DFT results

When Ag3Au2CuSn6 (space group R-3) is calculated with PBEsol, the formation energy from the elements is -0.09 eV per atom. When Zn substituting for Ga (site 5 of 5) in InGa5P2As4 (space group P3m1) (1 in 15) is calculated with PBEsol, the substitution energy is 0.49 eV. We ran HSE06@PBE on a (10-10) film of InN (about 12 Å thick) and found that its theoretical E_g (direct) is 0.701 eV. When rhombohedral ordered AlSe0.5S0.5 (space group R3m, no. 160) is calculated with PET-MAD-S 1.6 (machine-learned potential) (remark: doubtful: it includes the strain energy of another functional's geometry), the formation energy from the elements is -0.92 eV per atom. When a neutral arsenic vacancy (next to 4 Ga) in orthorhombic ordered Ga0.75Al0.25As (space group Pmm2, no. 25) (32-atom cell) is calculated with RPBE (remark: doubtful), the total spin magnetic moment of the cell is 0.284 Bohr magnetons and the largest local spin magnetic moment μ_spin is 0.021 Bohr magnetons. We ran MS2 on Cu3Sn (space group P63/mmc) and found that its average DOS within approximately ±0.2 eV of the Fermi level is 0.258 states/eV per atom. We ran PBEsol on an arsenic-for-antimony substitution in alpha-Cs3Sb2Cl9 (space group P321, no. 150) (1 in 4) and found that its substitution energy is 0.62 eV. We ran r²SCAN on a gallium-for-iron substitution in hexagonal BaFe2Al9 (space group P6/mmm, no. 191) (1 in 4) (remark: doubtful: it includes the strain energy of another functional's geometry) and found that its substitution energy is 1.14 eV.